Simulation summary

* Br₃Cs₂F₂I (space group I4mm): DFT-PBEsol mean atomic volume 34.0 A^3/atom
* Al6PAs2Sb3 (space group Cm): MACE-MPA-0 (machine-learned potential) aggregate shear-wave velocity VS 2.794 km s⁻¹, θD^el 314.7 K
* Ga₂Ni₄ScTi (space group Amm2): DFT (r2SCAN) unit-cell parameter a 7.837 Å, b 4.009 Å, length of lattice vector c 6.948 Å, crystallographic density Dx 7.105 g/cm³, nearest-neighbor distance averaged over all atoms 2.456 Å, Ga–neighbour distance averaged over the 6 closest atoms 2.406 Å
* Mg₃O₄Zn (space group Imm2), neutral V_Zn, 32 atoms per supercell: DFT (r2SCAN) total magnetic moment per cell 2 Bohr magnetons, largest on-site spin moment 0.313 Bohr magnetons
* Al₃BGa₂N₆ (space group R3), neutral V_Al, 48 atoms per supercell: DFT-PBEsol total magnetic moment per cell 3 Bohr magnetons, largest on-site spin moment 0.458 Bohr magnetons
* Nb3Si2 (space group P4/mbm), Ag substituting for Si, 1 in 12: WC near-Fermi-level density of states (DOS, window half-width ≈ 0.4 eV) 0.545 states/eV per atom
* In6P4SbAs (space group C222): DFT (r2SCAN) effective mass of electrons 0.04 m_0
* double perovskite lanthanum zinc titanate, S_O (site 3 of 3), substitution level 1/24: hybrid DFT (HSE06) energy of substitution 3.66 eV
* Ba4TeI4 (space group C2/m): MACE-MPA-0 (machine-learned potential) shear modulus (VRH average) 4.65 GPa, isotropic Young's modulus in the Voigt–Reuss–Hill (VRH) scheme 12.19 GPa, Poisson's ratio (Voigt–Reuss–Hill average) 0.309, polycrystalline P-wave velocity 1.940 km s⁻¹, aggregate shear-wave velocity VS 1.020 km s⁻¹, θD^el 92.89 K
* GeNiTi, (110)-oriented slab, thickness ≈ 8 Å, indices referred to the ordered cell: rMS-RPBEl ionisation energy 3.96 eV
* (110) AlFe₂Si surface (space group P4/mmm), t_film = 3.9 Å: DFT (r2SCAN) specific surface energy 1.67 J/m^2
* Al₄As₆GaIn (space group P3m1), neutral As_In, 48 atoms per supercell: r²SCAN+D3(BJ) computed largest Eg near the Fermi energy 0.617 eV, computed gap between the highest occupied and lowest unoccupied levels 0.617 eV
* Cs₃CuRb₂Sb₂ (space group R3̄m), neutral V_Sb, 32 atoms per supercell, pure elements as reference: DFT-PBEsol formation energy E_f 3.43 eV
* CrLi₂NaO₄ (space group I4̄2m), Sr_Na, substitution level 1/4: r²SCAN+rVV10 total magnetic moment per cell 5 Bohr magnetons, largest on-site spin moment 1.061 Bohr magnetons
* ScIn3S6 (space group R3), As substituting for S (site 2 of 2), 1 in 18: hybrid DFT (HSE06) (remark: doubtful: it includes the strain energy of another functional's geometry) energy of substitution 2.32 eV
* As₄Ga₈PSb₃ (space group R3m), neutral V_Sb (site 2 of 3), 48 atoms per supercell: DFT (LDA) (remark: doubtful) total magnetic moment per cell 0.000 Bohr magnetons, largest on-site spin moment 0.000 Bohr magnetons
* As₂Ba₂MnO₈ (space group P1̄), Sn_As, substitution level 1/4: hybrid DFT (HSE06) unit-cell parameter a 5.322 Å, b 6.166 Å, length of lattice vector c 6.973 Å, average distance from the dopant site to its 4 nearest neighbors 1.985 Å, atomic volume change ΔΩ/Ω0 -1.091 %
* (112̄0) BaBiHMg surface (space group P3m1), t_film = 7.2 Å: DFT-PBEsol specific surface energy 0.65 J/m^2
* tetragonal yttrium dicarbide (space group I4/mmm), Br_C, substitution level 1/16: r²SCAN-L near-Fermi-level density of states (DOS, window half-width ≈ 0.4 eV) 0.260 states/eV per atom
* (100) IrNiY₂ surface (space group P2₁/m), t_film = 5.2 Å: HSE12+SOC computed band gap 0.00 eV
* BTO (space group Amm2), S_O (next to 2 Ti), substitution level 1/24: hybrid DFT (HSE06) energy of substitution 3.84 eV
* HfSn₄Ti₆ (space group R3̄m), neutral V_Hf, 44 atoms per supercell, pure elements as reference: hybrid DFT (HSE06) (remark: doubtful: it includes the strain energy of another functional's geometry) formation energy E_f 2.33 eV
* (100) FrH₂Na surface (space group P4/nmm), t_film = 9.0 Å: r²SCAN+SOC CBM depth below vacuum 0.69 eV
* Al₂Mg₂S₃Te₂ (space group P3̄m1): r²SCAN+D3(BJ) enthalpy of formation -1.21 eV/atom